Calculated properties

Ca2RbCsSb2 (P4mm) / r²SCAN+rVV10 / splitting of the top two valence bands: 0.00 eV
PdHgRb2Br6 (I4/mmm) / r²SCAN+rVV10 / splitting of the top two valence bands: 0.66 eV